First-principles data

Sc₂S (P3̄m1) by HSE06 => lowest zone-center optical phonon frequency (negative if imaginary) 179.7 cm^-1